formula & space group & theory & electrons per atom (filled shells, P 3p) & band centre from the valence band top (filled shells, P 3p) [eV] & electrons per atom (filled shells, O 2p) & band centre from the valence band top (filled shells, O 2p) [eV] \\
\hline
ZnSn$_{3}$(P$_{2}$O$_{7}$)$_{2}$ & P2$_{1}$/c, #14 & r²SCAN & 1.1 & -6.87 & 5.0 & -4.51 \\